Calculations on a Ge substitutional on Cu in InCuTe2 [#122] (1 in 8) with PBEsol yield a substitution energy of 1.66 eV. With r²SCAN, we obtain for the (110) surface of Li4IrO4 [I4/m] (10.1 Å film) (remark: not the ground state) an electron affinity of 3.44 eV. With PBEsol, we obtain for a neutral missing Ta atom (next to 2 Al, 6 Ta and 6 W) in AlW5Ta6 [#12] (24-atom cell) an average DOS within approximately ±0.4 eV of the Fermi level of 0.744 states/eV per atom. Calculations on an Ir substitutional on Ga in wurtzite GaP [#186] (1 in 18) with HSE06 yield a computed energy of the lowest unoccupied state relative to the highest occupied state of 0.000 eV. With r2SCAN+SOC, we obtain for a neutral missing Ga atom (next to 3 P) in Ga4NP2Sb [#156] (32-atom cell, from the pure elements) (remark: doubtful: it includes the strain energy of another functional's geometry) an E_form of 1.06 eV. With r²SCAN, we obtain for SnSrBaGeN4 [#82] a conduction-band effective mass of 0.30 m_0. With PET-OMat-S (machine-learned potential), we obtain for a (11-20)-oriented surface of Cu3AgNi [#160] (6.5 Å film) an E_surf of 1.39 J/m2. Calculations on a (100)-oriented surface of Ti2HfC [#65] (11.4 Å film) with LDA yield a computed electronic band gap of 0.00 eV. Calculations on a Hg substitutional on Au (site 3 of 4) in In2CuAu9 [#123] (1 in 18) with HISS yield an average DOS within approximately ±0.4 eV of the Fermi level of 0.254 states/eV per atom. With rVV10, we obtain for a 2D slab of Cr2Te2BrI [#25] (1 layer) an average DOS within approximately ±0.2 eV of the Fermi level of 0.223 states/eV per atom, a spin polarization near the Fermi level of 74.32 % and a highest spin magnetic moment among all atomic sites of 3.090 μ_B. Calculations on the (11-20) surface of Pb4SnSSe4 [R3m] (6.4 Å film) with r²SCAN yield an electron affinity of 3.85 eV. Calculations on a (110)-oriented surface of Ni2PdFe2Mn [#123] (7.4 Å film) with PBEsol yield an E_vac − EF of 4.61 eV.